Simulation summary

[DFT (r2SCAN)] B₉C₂N₇Rb₂ (space group Amm2, orthorhombic): mean specific surface energy of the Wulff polyhedron = 0.67 J/m^2